Simulation summary

Calculations on the (100) surface of Be2SnGeP4 in I-4 (13.2 Å film) with GGA-PBEsol (remark: doubtful: the cells may differ in a second way, such as a distortion that only some of them made, so their differences needn't come from the stated change) yield an electron affinity (EA) of 4.96 eV.

With HSE, we obtain for a sheet of SnGeIn4Te8 in C2/m (2 layers) (remark: doubtful: this k-mesh is coarse for a metal) an electron affinity (EA) of 4.85 eV.

Calculations on the (110) ordered Rb₀.₅K₀.₅Au surface in Amm2 (10.0-Å-thick slab) with LDA yield an electron affinity (EA) of 2.99 eV.

With LDA, we obtain for the (010) orthorhombic AgGaS₂ surface (4.0-Å-thick slab) an electron affinity (EA) of 3.98 eV.

Calculations on the (010) In₃PSb₂ surface in Cm (13.4-Å-thick slab) with GGA-PBEsol yield an electron affinity (EA) of 4.07 eV.

With r²SCAN+rVV10, we obtain for the (101̄0) KFeMo₂O₈ surface in P3̄m1 (14.8-Å-thick slab) an electron affinity (EA) of 4.89 eV.

With HSE, we obtain for the (010) InGa₄AlSb₆ surface in Cm (13.1-Å-thick slab) an electron affinity (EA) of 3.75 eV.

Calculations on an atomically thin sheet of ordered MoS₁.₂₅Se₀.₅Te₀.₂₅ in Pm (3-layer stack) with SCAN+rVV10 (remark: doubtful) yield an electron affinity (EA) of 3.74 eV.